First-principles data

Compound; System; Theory; Remark; Result
a free-standing (0001) film of 7 cation layers cut from wurtzite (P63mc) ZnO; 2×2 cell, with 2 × (OH⁻ added on the positive face and H⁺ added on the negative face), doped with 1 Ga for Zn and 1 N for O per 36 Å² cell, dopants in the outermost cation layer at the polarization's negative face; r2SCAN+rVV10; not checked against measurements; "site-averaged gallium effective coordination number 4.0; average nearest-neighbor bond length of Ga 1.875 Å; average atoms-in-molecules (AIM) charge on gallium 1.82 e; mean number of cations bound to NH 3; mean bond length of NH 1.93 Å; mean Bader charge of NH -1.05 e"
a free-standing (100) film of 6 cation layers cut from polar orthorhombic (Pca21) ZrO2; polar axis c, 1×2 cell, bare, doped with 2 Ga for Zr and 1 O vacancy per 51 Å² cell, dopants in the outermost cation layer; r2SCAN+rVV10; "not checked against measurements; the doped film is only metastable"; "site-averaged gallium effective coordination number 4.25; average nearest-neighbor bond length of Ga 1.896 Å; average atoms-in-molecules (AIM) charge on gallium 1.91 e; closest Ga···Ga contact distance 3.63 Å; shortest Ga–vacancy distance d(Ga–V_O) 2.54 Å; avg. bond-vector change (far from dopants) 0.01 Å"